DFT results

Compound, Symmetry, System, Theory, Result
orthorhombic Ti2ZnO, Cmcm, -, MACE-MPA-0 (machine-learned potential), V/N 13 Å^3/atom
orthorhombic TaNb2W4Mo, Pmmm, "neutral Ta vacancy, 32-atom cell, from the pure elements", r2SCAN+SOC, ΔE_f 3.8 eV